| Formula | System | Method | Remark | Vertical detachment energy (VDE) of the anion [eV] |
|---|---|---|---|---|
| gaseous CF3CHO | name: trifluoroacetaldehyde | ωB97M-V//ωB97X-D3(BJ) | not checked against measurements | 1.12 |